Within Meep, on r²SCAN with the gap of HSE06, Th4TiGe4MoN14 (P-4) is found to have a metalens zone efficiency at 532 nm of 68 %.
Pb3Ti4SnW4O24 (P1) was studied in Meep, on r²SCAN with the gap of HSE06, where its metalens zone efficiency at 532 nm equals 68 %.
TiSnWO6 (P2_1/c) was studied in Meep, on r²SCAN with the gap of HSE06, where its metalens zone efficiency at 532 nm equals 25 %.
Within Meep, on r²SCAN+rVV10 with the gap of HSE06, LaAcO2Te (P3m1) is found to have a metalens zone efficiency at 532 nm of 60 %.
Within Meep, on r²SCAN with the gap of HSE06, BaCaMgTe3 (Pnma) is found to have a metalens zone efficiency at 532 nm of 69 %.
Within Meep, on r²SCAN with the gap of HSE06, TiWO5 (P2_1/c) is found to have a metalens zone efficiency at 532 nm of 58 %.
Within Meep, on r²SCAN with the gap of HSE06, SrLaTiTaO4N2 (P1) is found to have a metalens zone efficiency at 532 nm of 72 %.
Within Meep, on r²SCAN+rVV10 with the gap of HSE06, ZnB2Se4 (I-42m) is found to have a metalens zone efficiency at 532 nm of 38 %.